Computed values

When C at the Σ13 (510)[001] symmetric tilt grain boundary in bcc Mo (one solute atom per 0.76 nm²) is calculated with DFT (r2SCAN) (remark: not checked against measurements), the solute segregation energy at the fracture surface, lowest-energy site of both surfaces, relative to an interstitial site in bulk Mo (negative means attraction to the surface) is -2.94 eV.